At the r²SCAN+rVV10 level, the band of the symmetric Si-C stretch of CH3 bonded to Si (mixed with the motion of the slab's own bonds; one mode per cell) at the reacting site after the step O-H* + SiMe3(OEt) → O-SiMe2(OEt)* + CH4 on amorphous SiO2 slab bearing 4.1 OH per square nanometer of surface (simulation cell of 1.5 nm²) (remark: one small patch, and a learned potential made the glass; the product may have lower forms) shows a mean length of the stretching bonds of 1.845 Å and a Cartesian force constant between the bond's two atoms (along the bond) of 16.3 eV/Å².